First-principles data

Formula & Case & Theory & Remark & Result \\
\hline
polar o-ZrO$_{2}$ co-doped with cation-site Ta (3.12%) and anion-site N (1.56%) & unstressed, one Zr$_{31}$TaO$_{63}$N SQS, uniform polarization inversion, SA-type oxygen displacement across the cation planes, Pbcm structure on the path & HSE06 on r2SCAN+rVV10 geometries & - & calculated band gap (at the transition state) 4.96 eV \\
O-deficient, Gd-doped monoclinic HfO$_{2}$ (P21/c), 6.25% of cation sites holding Gd and 1.56% of O sites empty for charge neutrality & 0% biaxial strain relative to the polar phase's (111) plane, lowest-energy orientation for this phase, one Hf$_{30}$Gd$_{2}$O$_{63}$ SQS cell & HSE06 on r2SCAN+rVV10 geometries & not checked against measurements; the monoclinic phase is strongly distorted; 4f levels left out & calculated band gap (counting any defect levels) 5.58 eV \\
wurtzite GaN with 4.17% Zn and 4.17% Sn on the cation sublattice & fully relaxed, single Ga$_{44}$Zn$_{2}$Sn$_{2}$N$_{48}$ SQS & HSE06 & this method missed its lab check & calculated band gap (counting any defect levels) 2.83 eV \\
GdScO$_{3}$ with the perovskite structure & (001) thin film, +3% in-plane biaxial strain, Cc symmetry & DD-PBE0 on r2SCAN+rVV10 geometries & not checked against measurements; 4f levels left out & calculated band gap 6.33 eV \\